Computed values

Compound, Case, Method, Remark, Density of states at the Fermi level in cation plane 1 [per eV per cation], Density of states at the Fermi level in cation plane 2 [per eV per cation], Density of states at the Fermi level in cation plane 3 [per eV per cation], Density of states at the Fermi level in cation plane 4 [per eV per cation], Density of states at the Fermi level in cation plane 5 [per eV per cation], Density of states at the Fermi level in cation plane 6 [per eV per cation]
(0001)-oriented wurtzite Al0.75Y0.25N between shorted (111)-oriented nickel electrodes, "8 cation planes thick, ordered alloy with zigzag chains of the rarer cation, fcc Ni strained to fit the film, abrupt single-domain model, planes counted from the interface that the polarization points away from", r2SCAN+rVV10, not checked against measurements, 0.021, 0.0028, 0.00027, 7.4e-05, 0.00016, 0.00087
short-circuited RhAl(110)/wurtzite AlN(0001)/RhAl(110) capacitor, "8 cation planes thick, CsCl-type RhAl strained to fit the film, abrupt single-domain model, polarized from bottom to top, with one N moved from the film's outermost layer into the electrode at the bottom interface, one per 83 Å², neutral cell, planes counted from the interface that the polarization points away from", r2SCAN+rVV10, not checked against measurements; the electrode is strained by up to 6.4%; an electrode reconstructed, 0.0091, 0.00095, 9.5e-05, 1.6e-05, 4.9e-05, 0.00037
(0001)-oriented wurtzite Ga0.67Sc0.33N between shorted (111)-oriented copper electrodes, "8 cation planes thick, ordered alloy with zigzag chains of the rarer cation, fcc Cu strained to fit the film, abrupt single-domain model, planes counted from the interface that the polarization points away from", r2SCAN+rVV10, not checked against measurements, 0.027, 0.0048, 0.00056, 0.00014, 0.00047, 0.0033
(0001)-oriented wurtzite Al0.67Sc0.33N between shorted (110)-oriented molybdenum electrodes, "8 cation planes thick, ordered alloy with zigzag chains of the rarer cation, bcc Mo strained to fit the film, single domain, with Ti in place of the metal of the electrode's first plane at its top interface, polarized toward the top interface, planes counted from the interface that the polarization points away from", r2SCAN+rVV10, not checked against measurements; an interface reacted, 0.040, 0.0045, 0.00061, 0.00012, 0.00039, 0.0027
"(001)-oriented tetragonal P4mm PbTiO3 sandwiched between SrO-terminated SrRuO3(001) (bottom) and Ir(001) (top), with the electrodes shorted", "17 cation planes thick, ending in TiO2, cubic perovskite SrRuO3 and fcc Ir strained to fit the film, abrupt single-domain model, polarized away from the top interface, planes counted from the interface that the polarization points away from", r2SCAN+rVV10, not checked against measurements, 0.14, 0.0048, 0.0039, 0.00027, 0.00015, 2.9e-05
polar orthorhombic Hf0.5Zr0.5O2(001) thin film (space group Pca2_1) with silicon-terminated CoSi2(001) top and bottom electrodes shorted together, "8 cation planes thick, ordered alloy, fluorite-type CoSi2 strained to fit the film, abrupt single-domain model, polarization counted from cubic fluorite, with 1/2 O added and 1/2 H added for each outermost cation at its top interface, polarized away from the top interface, planes counted from the interface that the polarization points away from", r2SCAN+rVV10, not checked against measurements; the electrode is strained by up to 5.1%; an electrode reconstructed, 0.012, 0.0010, 6.2e-05, 6e-06, 4.1e-05, 0.00051
(0001)-oriented wurtzite AlN between shorted (111)-oriented aluminum electrodes, "8 cation planes thick, fcc Al strained to fit the film, abrupt single-domain model, polarized from bottom to top, with one N vacancy in the layer of cation plane 7 from the bottom, one per 58 Å², neutral cell, planes counted from the interface that the polarization points away from", r2SCAN+rVV10, not checked against measurements; an electrode reconstructed, 0.0036, 0.00033, 3.4e-05, 1.2e-05, 0.00010, 0.00061
"capacitor at V = 0 (film: wurtzite Al0.67Sc0.33N (0001), both electrodes: RuAl (001) with Ru termination)", "8 cation planes thick, ordered alloy with zigzag chains of the rarer cation, CsCl-type RuAl strained to fit the film, abrupt single-domain model, polarized from bottom to top, with one N moved from the film's outermost layer into the electrode at the bottom interface, one per 83 Å², neutral cell, planes counted from the interface that the polarization points away from", r2SCAN+rVV10, not checked against measurements; the electrode is strained by up to 5.5%, 0.051, 0.0064, 0.00065, 0.00011, 0.00015, 0.00086
"FE KNbO3 (tetragonal, P4mm, (001) orientation) between the Ni-terminated faces of two NiAl(001) electrodes shorted together", "16 cation planes thick, ending in NbO2 below and KO above, CsCl-type NiAl strained to fit the film, abrupt single-domain model, polarized toward the top interface, reached by spontaneous reversal from the opposite polarity, planes counted from the interface that the polarization points away from", r2SCAN+rVV10, not checked against measurements, 0.20, 0.0029, 0.013, 0.00017, 0.0014, 1.8e-05
a shorted capacitor of polar (Pca21) Hf0.5Zr0.5O2 (001) between Ta-ended TaN(111) electrodes, "8 cation planes thick, ordered alloy, rock-salt TaN strained to fit the film, abrupt single-domain model, polarization counted from cubic fluorite, with 1/2 O removed and 1/2 N added for each outermost cation at its top interface, polarized away from the top interface, planes counted from the interface that the polarization points away from", r2SCAN+rVV10, not checked against measurements; an electrode reconstructed, 0.080, 0.0065, 0.00032, 3.2e-05, 6.4e-05, 0.00085
metal-ferroelectric-metal stack of (111)-oriented Pca2_1 Hf0.5Zr0.5O2 and Rh(111) electrodes at zero bias, "6 cation planes thick, ordered alloy, fcc Rh strained to fit the film, abrupt single-domain model, polarization counted from cubic fluorite, with 1/2 O removed for each outermost cation at its top interface, polarized toward the top interface, planes counted from the interface that the polarization points away from", r2SCAN+rVV10, not checked against measurements, 0.046, 0.0028, 0.00013, 0.00024, 0.0047, 0.097
(001)-oriented polar orthorhombic ZrO2 (space group Pca2_1) between short-circuited (110)-oriented molybdenum electrodes, "8 cation planes thick, bcc Mo strained to fit the film, abrupt single-domain model, polarization counted from cubic fluorite, with 1/2 O removed and 1/2 F added for each outermost cation at its top interface, polarized away from the top interface, planes counted from the interface that the polarization points away from", r2SCAN+rVV10, not checked against measurements, 0.11, 0.0076, 0.00043, 3.9e-05, 5.2e-05, 0.00063
wurtzite-structured Al0.67Sc0.33N(0001) thin film with ruthenium (0001) top and bottom electrodes shorted together, "8 cation planes thick, ordered alloy with zigzag chains of the rarer cation, hcp Ru strained to fit the film, abrupt single-domain model, polarized from bottom to top, with one N moved from the film's outermost layer into the electrode at the top interface, one per 83 Å², neutral cell, planes counted from the interface that the polarization points away from", r2SCAN+rVV10, not checked against measurements, 0.028, 0.0030, 0.00039, 7.5e-05, 0.00021, 0.00099
(001)-oriented polar orthorhombic HfO2 (space group Pca2_1) between short-circuited (110)-oriented molybdenum electrodes, "8 cation planes thick, bcc Mo strained to fit the film, abrupt single-domain model, polarization counted from cubic fluorite, with 1/2 O added and 1/2 H added for each outermost cation at its top interface, polarized toward the top interface, planes counted from the interface that the polarization points away from", r2SCAN+rVV10, not checked against measurements, 0.092, 0.0054, 0.00029, 2e-05, 2.6e-05, 0.00037
(111)-oriented polar orthorhombic ZrO2 (space group Pca2_1) between short-circuited (0001)-oriented ruthenium electrodes, "6 cation planes thick, hcp Ru strained to fit the film, abrupt single-domain model, polarization counted from cubic fluorite, with 1/2 N added for each outermost cation at its top interface, polarized away from the top interface, planes counted from the interface that the polarization points away from", r2SCAN+rVV10, not checked against measurements, 0.030, 0.0016, 0.00012, 0.00027, 0.0047, 0.10
a shorted capacitor of polar (Pca21) Hf0.5Zr0.5O2 (111) between Ru(0001) electrodes, "6 cation planes thick, ordered alloy, hcp Ru strained to fit the film, abrupt single-domain model, polarization counted from cubic fluorite, with Ge in place of all the outermost cations at its top interface, polarized toward the top interface, planes counted from the interface that the polarization points away from", r2SCAN+rVV10, not checked against measurements; the film became distorted at an interface, 0.086, 0.0050, 0.00023, 0.00022, 0.0043, 0.044